Pb3Tl2O5F2 (space group No. 139) / SevenNet-l3i5 (machine-learned potential) / ΔEf -1.08 eV atom⁻¹